First-principles data

At the PBEsol on r2SCAN+rVV10 geometries level, a free-standing (101) film of 8 cation layers cut from polar orthorhombic (Pca21) HfO2 (polar axis c, at -1.5% biaxial strain, with 1 × (OH⁻ added on the positive face and H⁺ added on the negative face) per 35 Å² cell) (remark: not checked against measurements) shows a surface energy (mean of both faces, relative to the equally strained crystal and free H2O at 0 K) of 1.19 J m⁻², an energy relative to the bulk monoclinic (P21/c) phase without strain and free H2O at 0 K of 408.5 meV per cation and an E_bulk(parent crystal, same strain) − E_bulk(monoclinic P21/c, unstrained) of 79.7 meV per cation.

At the r2SCAN on r2SCAN+rVV10 geometries level, an unsupported 3-cation-layer ZrO2 (110) slab cleaved from the monoclinic P21/c phase (zero adsorbate coverage) (remark: not checked against measurements) shows a surface energy (mean of both faces) of 1.80 J m⁻², an energy difference E − E_m (m: bulk monoclinic P21/c phase) of 1443.7 meV per cation and an unsigned vacuum potential jump ΔV_vac between opposite faces of 0.10 eV.